Simulation summary

| Formula | Space group | System | lab value | Method | Remark | Result |
|---|---|---|---|---|---|---|
| SnSi3Ge6 | Cm | at 2 GPa | - | DD-PBE0 | - | calculated smallest direct gap 0.912 eV |
| Hf3NbN3 (hafnium niobium nitride) | No. 160 | - | - | SevenNet-0 (machine-learned potential) | - | elastic constant C44 54.03 GPa; Poisson's ratio (Hill average) 0.381; longitudinal speed of sound in a polycrystal 4.745 km/s; transverse speed of sound in a polycrystal 2.080 km/s; elastic Debye temperature 295.8 K |
| Li2InAlSe3S | No. 8 | - | - | DFT-PBEsol | - | volume 23.2 Å³ per atom |
| In2Ga3As4Sb | R3m | on the lattice of In2Ga3P4Sb | - | hybrid DFT (HSE06) | - | calculated band gap 0.44 eV |
| CaFe2Si2 (calcium iron silicide) | No. 139 | uniaxial strain ε = +2% along [100] | - | HSE12 | doubtful | energy relative to the unstrained cell 2.813 meV/atom; uniaxial stress, positive in tension 2.678 GPa |
| intermetallic Mg2HfZrRh4 | No. 123 | - | - | hybrid DFT (HSE06) | doubtful: it includes the strain energy of another functional's geometry | formation energy -1.04 eV per atom |
| Lu2HfZrN2O4 | No. 5 | - | - | DFT-PBEsol | - | formation energy -2.80 eV per atom |
| Cs2TiCl6 (cesium hexachlorotitanate) | No. 164 | - | Cs2TiCl6 (Fm-3m): formation enthalpy -1797 kJ/mol | r2SCAN+SOC | - | formation energy -2.15 eV per atom |